DFT results

According to r2SCAN+rVV10, iridium (111) surface, bare before adsorption, with 7.9 × 10¹⁴ H atoms/cm² adsorbed (in-plane supercell area: 0.76 nm2) (remark: from a provisional projection) has an avg. ICOHP (Ir–Ir back bonds, intact), before modification, surface Ir binding 1 added H of -1.53 eV and an average back-bond ICOHP to Ir after surface modification (unbroken bonds, surface Ir with 1 added H) of -1.43 eV.